At the r²SCAN level, Zr2Ni4InAl in P-3m1 shows a density of states at the Fermi energy of 0.64 per eV per atom.
At the r²SCAN level, hafnium nickel palladium arsenide (Hf3NiPd3As4) in Pm shows a density of states at the Fermi energy of 0.10 per eV per atom.
At the r²SCAN level, niobium palladium sulfide (Nb2PdS5) in C2/m shows a density of states at the Fermi energy of 0.26 per eV per atom.
At the r²SCAN level, the Sc-Rh-Ga compound ScRhGa5 in P4/mmm shows a density of states at the Fermi energy of 0.26 per eV per atom.
At the r²SCAN level, Ni7ZnSb2As2 in I4/mmm shows a density of states at the Fermi energy of 0.61 per eV per atom.
At the r²SCAN level, TaNbCAs in P-6m2 shows a density of states at the Fermi energy of 0.31 per eV per atom.
According to r²SCAN, the Mn-Pd-Ag compound Mn2Pd6Ag in C2/m has a density of states at the Fermi energy of 0.40 per eV per atom.
According to r²SCAN, Sc7CCl12 in R3 has a density of states at the Fermi energy of 0.28 per eV per atom.
At the r²SCAN level, PdAu3Bi4 in Pmm2 shows a density of states at the Fermi energy of 0.48 per eV per atom.
At the r²SCAN level, Sc12Co5Sb in Immm shows a density of states at the Fermi energy of 0.56 per eV per atom.
At the r²SCAN level, terbium cobalt germanide (TbCoGe) in Pnma shows a density of states at the Fermi energy of 0.81 per eV per atom.
According to r2SCAN+rVV10, the Ti-Pt-Bi compound TiPtBi in R-3m has a density of states at the Fermi energy of 0.54 per eV per atom.
At the r²SCAN level, Ba8RhPt2Zn in P2/m shows a density of states at the Fermi energy of 0.53 per eV per atom.
According to r²SCAN, YPdAsO in P4/nmm has a density of states at the Fermi energy of 0.37 per eV per atom.
According to r²SCAN, the Cu-Zn-In compound Cu2ZnIn in P4/mmm has a density of states at the Fermi energy of 0.17 per eV per atom.
At the r²SCAN level, the Ca-Sc-Cu compound CaSc2Cu3 in P4/mmm shows a density of states at the Fermi energy of 0.67 per eV per atom.